Calculated properties

| Formula | Space group | System | Method | Computed smallest direct gap [eV] |
|---|---|---|---|---|
| Sr$_2$TaNO$_3$ | Cmcm | under biaxial strain of -2.4% in the (010) plane | HSE | 1.845 |